rev-vdW-DF2 gives SiI3CH2CHCH2 adsorbed on Si-terminated MnP-type RhSi(011) (axes b < a < c) (remark: this method missed its lab check on binding energies) a harmonic free energy of adsorption at 10 Pa and 200 °C of 0.11 eV, a harmonic free energy of adsorption at 10 Pa and 300 °C of 0.44 eV and a harmonic free energy of adsorption at 10 Pa and 400 °C of 0.76 eV.